First-principles data

With HSE06 hybrid DFT, we obtain for a missing N atom near the SiO<sub>2</sub>-on-Si<sub>3</sub>N<sub>4</sub> interface (at a depth of 5.0 Å in amorphous Si<sub>3</sub>N<sub>4</sub> from interface 2, 3-fold coordinated by Si) (remark: one site in one model; a metastable level; this method missed its lab check) an E<sub>t</sub> − E<sub>v</sub> (+1/0), a-Si<sub>3</sub>N<sub>4</sub> of 2.02 eV, an E<sub>C</sub> − E<sub>t</sub> (+1/0, a-Si<sub>3</sub>N<sub>4</sub>) of 2.43 eV, an E<sub>t</sub> − E<sub>v</sub> (+1/0), a-SiO<sub>2</sub> of 4.36 eV and an E<sub>C</sub> − E<sub>t</sub> (+1/0, a-SiO<sub>2</sub>) of 3.12 eV.